Calculated properties

At the PBEsol level, a neutral Ir-on-Rh antisite in IrRh (Pmmn, orthorhombic) (32-atom supercell) shows a D(E) averaged from about 0.4 eV below to about 0.4 eV above EF of 1.067 states/eV per atom.